Calculated properties

crystal; space group; case; functional; remark; formation enthalpy [eV]
orthorhombic Pb4Sn2S3Se3; Pmm2, #25; neutral vacant selenium site (Vac_Se) (site 2 of 3), 24-atom host supercell, chemical potentials taken from the elemental phases; r²SCAN+rVV10+SOC; doubtful: it includes the strain energy of another functional's geometry; 2.24
Mo5RuIrAl; Pmm2; neutral Ir-on-Ru antisite, 32-atom cell, from the pure elements; LDA; doubtful: it includes the strain energy of another functional's geometry; -0.19
AgAuCl4; -; neutral Cl-on-Au antisite in a sheet, 36-atom cell, from the pure elements; PBEsol; -; 2.02
Mg2MnI6; -; neutral vacant magnesium site (Vac_Mg) in a sheet, 36-atom host supercell, chemical potentials taken from the elemental phases; HSE06; doubtful: it includes the strain energy of another functional's geometry; 5.56
hexagonal Hf6PtIn2; P-62m, #189; neutral vacant indium site (Vac_In), 27-atom host supercell, chemical potentials taken from the elemental phases; r2SCAN; -; 2.88
PdAu2In; I-4m2; neutral Au vacancy (site 2 of 2), 32-atom cell, from the pure elements; r²SCAN+SOC; doubtful: it includes the strain energy of another functional's geometry; 0.39
SrCu12; C2/m; neutral Cu vacancy (14-fold site), 26-atom cell, Cu-rich; PBEsol; -; 0.92
tetragonal Sc2Pt4AlSi3; P-4m2, #115; neutral scandium self-interstitial (Sc_i), 40-atom host supercell, chemical potentials taken from the elemental phases; PBEsol; -; 1.99
monoclinic Pb4SnS4Se; C2/m, #12; neutral vacant lead site (Vac_Pb) (next to 6 S), 30-atom host supercell, chemical potentials taken from the elemental phases; r2SCAN; -; 1.84
Pd5Cu3; Cmmm; neutral Pd vacancy (site 2 of 3), 32-atom cell, Pd-rich; r2SCAN; -; 1.33
orthorhombic CaScAsO; Pmma, #51; neutral arsenic on the calcium site (As_Ca), 32-atom host supercell, chemical potentials taken from the elemental phases; PET-OMAD-S (machine-learned potential); -; 4.77
Sn4GeS4Se6; P3m1; neutral Se-on-Sn antisite (site 2 of 4), 45-atom cell, from the pure elements; rVV10; -; 1.30
tetragonal RuNi8; I4/mmm, #139; neutral ruthenium on the nickel site (Ru_Ni) (next to 11 Ni and 1 Ru), 27-atom simulation cell, Ni-rich chemical potentials; r²SCAN+rVV10; -; 0.21
GaBP2; P-4m2; neutral Kr interstitial, 32-atom cell, from the pure elements; PBEsol; -; 6.75
cubic RhPdCuAl; F-43m, #216; neutral copper on the aluminum site (Cu_Al), 32-atom host supercell, chemical potentials taken from the elemental phases; r2SCAN; -; 2.60
CsKMg2Sb2; P4mm; neutral Cs-on-K antisite, 24-atom cell, from the pure elements; PBEsol; -; -0.09
tetragonal TaWMoSi6; I4mm, #107; neutral vacant silicon site (Vac_Si) (next to 4 Mo, 5 Si and 1 W), 36-atom host supercell, chemical potentials taken from the elemental phases; r²SCAN-L; doubtful: it includes the strain energy of another functional's geometry; 2.50
trigonal Mo2SSe2Te; P3m1, #156; neutral vacant tellurium site (Vac_Te), 24-atom host supercell, chemical potentials taken from the elemental phases; HSE06; doubtful: it includes the strain energy of another functional's geometry; 2.07
orthorhombic Cu4ZnAl3; Pmma, #51; neutral zinc on the copper site (Zn_Cu) (site 2 of 2), 32-atom host supercell, chemical potentials taken from the elemental phases; rMS-RPBEl; doubtful: it includes the strain energy of another functional's geometry; 0.79
orthorhombic Ba3Zn4Si4; Immm, #71; neutral vacant zinc site (Vac_Zn) (3-fold site), 33-atom host supercell, chemical potentials taken from the elemental phases; PET-OMAD-S (machine-learned potential); -; 1.22
cubic CsRbHgTe; F-43m, #216; neutral vacant mercury site (Vac_Hg), 32-atom host supercell, chemical potentials taken from the elemental phases; PBEsol; -; -0.12
orthorhombic Ca2Ni2GaC; Immm, #71; neutral gallium on the calcium site (Ga_Ca), 24-atom host supercell, chemical potentials taken from the elemental phases; PET-OMAD-S (machine-learned potential); -; 1.76
NiAs-type magnesium selenide; -; neutral vacant magnesium site (Vac_Mg), 36-atom simulation cell, Se-rich chemical potentials; LAK; doubtful: it includes the strain energy of another functional's geometry; 1.89
monoclinic Ag2Cu3NiSn2; Pm, #6; neutral vacant silver site (Vac_Ag) (next to 2 Ag, 4 Cu, 2 Ni and 4 Sn), 32-atom host supercell, chemical potentials taken from the elemental phases; LDA; doubtful: it includes the strain energy of another functional's geometry; 0.82